Simulation summary

- MgZn$_3$S$_4$ in No. 215, aluminum substitutional on zinc (Al$_{\mathrm{Zn}}$), in the growth that favours it most: r2SCAN with HSE06 band edges formation energy (E$_F$ = E$_g$/2) -0.43 eV